Crystal	System	Method	Remark	Transition-state energy (relative to the separated reactants) [eV]	Activation barrier (from the adsorbed state) [eV]
amorphous SiO2 with 4.1 OH per 100 Å² of surface	reaction O-[C4H12NSi]* + Hf(NEtMe)4 → O-Hf(NEtMe)3* + [C4H12NSi]NEtMe (Hf(NEtMe)4 = tetrakis(ethylmethylamido)hafnium) at a full inhibitor layer of bis(dimethylamino)dimethylsilane (bound by SiMe2(NMe2)2 + H* → SiC4H12N* + C2H7N; 2.1 per nm²), A = 1.45 nm² per cell	ωB97M-V//r2SCAN+rVV10	not checked against measurements; an unconfirmed saddle; one patch of a glass that a learned potential made; the slab has a lower form	1.25	2.14